At the r2SCAN with HSE06 band edges level, lanthanum dicarbide on top of 6H-SiC(0001) (remark: this method failed its lab check) shows a ΦBn of 0.74 eV and a ΦBp of 2.17 eV.

At the r2SCAN with HSE06 band edges level, PdCu3 on top of silicon(111) (remark: this method failed its lab check) shows a ΦBn of 0.66 eV and a ΦBp of 0.46 eV.